With DFT (PBEsol), we obtain for the (110) surface plane of Ba₄CaAg [#123] (film 11.6 angstroms in thickness) a density of states within about 0.2 eV of the Fermi energy of 1.372 states/eV per atom.

With r2SCAN meta-GGA, we obtain for the (010) surface plane of Ag₅BiTe₆ [#12] (film 12.4 angstroms in thickness) a density of states within about 0.2 eV of the Fermi energy of 0.603 states/eV per atom.

Calculations on L12 ZrPt₃ with r2SCAN meta-GGA yield a density of states within about 0.2 eV of the Fermi energy of 0.158 states/eV per atom and an average Fermi velocity of 3.885 10⁵ m/s.

Calculations on the (110) surface of Mg3PtPd [Cmcm] (8.8 Å film) with rev-vdW-DF2 yield a density of states within about 0.2 eV of the Fermi energy of 0.334 states/eV per atom.